Y2Se2HI in Pmm2, orthorhombic by PBEsol → longest distance from I to its first shell of neighbours 2.976 Å
Sn2F3I in Cmcm, +0.5% uniaxial strain along [100] by PBEsol → longest distance from I to its first shell of neighbours 3.799 Å, mean transverse strain -0.134 %
Sb2SSeI2 in Pmn2_1, orthorhombic, ε_biax = -1% in the (001) plane by PBE+D3(BJ) → longest distance from I to its first shell of neighbours 3.148 Å, strain normal to the (001) plane 0.963 %
AuInI4 in C2/m, monoclinic, at p = 3 GPa by PBE+D3(BJ) → longest distance from I to its first shell of neighbours 3.020 Å, change in volume -10.84 %
ordered AuBr0.5I0.5 in Amm2, orthorhombic, ε_biax = +1% in the (010) plane by PBE+D3(BJ) → longest distance from I to its first shell of neighbours 2.686 Å, strain normal to the (010) plane -0.282 %
HgPNI2 in Amm2, at 1 GPa by rev-vdW-DF2 → longest distance from I to its first shell of neighbours 3.014 Å, change in volume -7.584 %
beta-bismuth monoiodide in C2/m, monoclinic, +0.75% uniaxial strain parallel to [100] by PBE+D3(BJ) → longest distance from I to its first shell of neighbours 3.129 Å, mean transverse strain -0.259 %